DFT results

corundum (aluminum(III) oxide), Se atom occupying an O lattice site, neutral charge state | PBEsol (partly with r2SCAN force constants) + T-matrix (remark: not checked against measurements) | lowest resonant phonon-scattering frequency (sharp or broad, from the scattering phase shifts): 3.8 THz
surface reaction SiH2Cl2* → SiHCl2* + H* on the silicon-terminated (111) face of C54-phase TiSi2 at an initial CH3CH(CH3)O coverage of 4.4 per nm², slab area 1.36 × 10⁻¹⁴ cm² per cell | optB88-vdW//rev-vdW-DF2 (remark: the same calculation in rev-vdW-DF2 missed its lab check on clean surfaces' barriers; the surface itself rearranges; the layer rearranges into a lower form than its reference; an adsorbed state may be short-lived; the layer has a lower arrangement that the search missed; counts from the reactant's rearranged layer; the top may be too high, as its layer is in a higher form than the reactant's; the search may have missed a lower arrangement of the layer; getting through the layer probably has a higher barrier) | activation barrier from the adsorbed reactant: 1.24 eV